Substitutional Pb on the Hf site in monoclinic hafnia (space group P2_1/c) (charge +1, spin 1/2, about C1 symmetry, nucleus: O with 2 Hf at 2.05 to 2.16 Å and 1 Pb at 2.10 Å, 2.85 Å from the atom with the most spin) was studied in HSE06, where its local p-channel spin population (PAW-sphere projection) equals 0.020 electrons. Within HSE06, the complex formed by substitutional F on the O site and substitutional N on the O site in theta-aluminum oxide (charge +1, spin 1/2, on the O site with 3 Al at a mean 1.83 Å and the O site with 3 Al at a mean 1.79 Å, about C1 symmetry, nucleus: N with 3 Al at 1.83 to 1.88 Å, part of the defect and with the most spin) is found to have a local p-channel spin population (PAW-sphere projection) of 0.547 electrons. Within HSE06, the complex formed by substitutional Hf on the Al site and substitutional Ti on the Al site in aluminum nitride (charge -1, spin 3/2, about C1 symmetry, nucleus: N with 2 Al at 1.80 to 1.82 Å, 1 Hf at 2.02 Å and 1 Ti at 2.07 Å, 2.07 Å from the atom with the most spin) (remark: the ground state is unsure) is found to have a local p-channel spin population (PAW-sphere projection) of 0.021 electrons.